When YTlSeTe (P-6m2) is calculated with PET-OMAD-S (machine-learned potential), the K0 is 38 GPa.

When ordered SrS0.2Se0.8 (I4/mmm) is calculated with HSE06, the calculated electronic band gap is 3.12 eV.

When the (100) surface of BaPdCuSb2 (P4/nmm) (9.3 Å film) is calculated with r²SCAN+SOC, the near-Fermi-level density of states (DOS, window half-width ≈ 0.2 eV) is 0.408 states/eV per atom.

When Nb2S5 (C2/c) is calculated with r2SCAN, the calculated electronic band gap is 0.54 eV.

When Zr4VCN4 (I4mm) is calculated with PBEsol, the K0 is 252 GPa.

We ran PET-OMAD-S (machine-learned potential) on ordered Sn1.5Ge2.5C (Imm2) and found that its lowest zone-centre optic mode frequency (negative when imaginary) is 29.54 cm-1.

When N substituting for S (site 1 of 8) in Hf2ZrNbS8 (P3m1) (1 in 24) is calculated with vdW-DF2 (remark: doubtful: it includes the strain energy of another functional's geometry), the substitution energy E_sub is 1.28 eV.

We ran r2SCAN on a neutral Nb vacancy (10-fold site) in a sheet of Nb3Se2 (45-atom cell, Nb-rich) (remark: doubtful) and found that its energy of formation is 2.07 eV.

When GaB5P6 (P3m1) is calculated with MACE-MPA-0 (machine-learned potential), the K0 is 132 GPa.

When LaLu2AlO6 (Pmn21) is calculated with PBEsol (remark: without LO-TO splitting), the ω_max(Γ) is 650 cm-1.

We ran PBEsol on the (100) face of Mg2CdSe2Te (Cmc21) (d_slab = 13.0 Å) and found that its EA is 3.76 eV.

When LaPtAuAl5 (Imm2) is calculated with vdW-DF-cx, the calculated electronic band gap is 0.00 eV.

When Ti4Mn4Co4Sn3Ge (P-43m) is calculated with PBEsol, the heat of formation is -0.34 eV atom⁻¹.

When germanium on the antimony site (Ge(Sb)) in rubidium pentafluoroantimonate(III) (Rb2SbF5) (Cmcm) (1-in-4 replacement) is calculated with HSE06, the lattice parameter a is 6.393 angstrom, the cell length b is 14.37 angstrom, the unit-cell edge length c is 6.812 angstrom, the avg. dopant–NN distance (5 neighbors) is 1.883 angstrom and the per-atom volume change ΔV/V0 is -2.614 %.

When lutetium on the scandium site (Lu(Sc)) (site 2 of 2) in Sc8GeAs5 (I-4) (1-in-16 replacement) is calculated with PET-MAD-S 1.6 (machine-learned potential), the substitution energy E_sub is 0.07 eV.

We ran rMS-RPBEl on the (11-20) face of BaIrNiCu (R3m) (d_slab = 6.3 Å) and found that its near-Fermi-level density of states (DOS, window half-width ≈ 0.2 eV) is 1.198 states/eV per atom.

When a neutral Ga vacancy (site 3 of 4) in Ga4Al4P7As (P1) (32-atom cell) is calculated with r2SCAN, the mean outward relaxation of the nearest neighbours around the defect is -0.022 angstrom and the max. displacement of host atoms is 0.112 angstrom.

When Ca4Mg2Pd5AuAs8 (Amm2) (dopants close together) is calculated with PET-MAD-S 1.6 (machine-learned potential), the pair association energy (negative favors association) is 0.021 eV.

When an ultrathin sheet of TeSe2 (R-3m) (number of layers: 2) is calculated with r²SCAN+D3(BJ), the calculated lowest direct band-gap energy E_dir is 0.900 eV.

We ran HISS on YCuBC (P4/nmm) and found that its near-Fermi-level density of states (DOS, window half-width ≈ 0.2 eV) is 0.184 states/eV per atom.

When rhenium on the tungsten site (Re(W)) in WRh3 (P63/mmc) (doped with 25% rhenium) is calculated with PBEsol, the near-Fermi-level density of states (DOS, window half-width ≈ 0.4 eV) is 0.763 states/eV per atom.

When Sb substituting for As in In6N2P3As (Cm) (1 in 4) is calculated with PET-OMat-S+D3(BJ) (machine-learned potential), the substitution energy E_sub is 0.47 eV.

When Ni3Cu2Ga (Cmmm) is calculated with PBEsol, the near-Fermi-level density of states (DOS, window half-width ≈ 0.2 eV) is 0.572 states/eV per atom, the Hill-averaged shear modulus GH is 69.60 GPa, the isotropic Young's modulus in the Voigt–Reuss–Hill (VRH) scheme is 186.5 GPa, the Hill-averaged Poisson ratio is 0.340, the longitudinal sound velocity vl (polycrystalline) is 5.553 km/s and the shear sound speed (polycrystalline) is 2.734 km/s.

We ran HSE06 on nitrogen on the carbon site (N(C)) in Ni3AuC (Pm-3m) (1-in-7 replacement) and found that its net spin magnetisation per cell is 10.93 μB and its largest local magnetic moment (spin contribution) is 0.818 μB.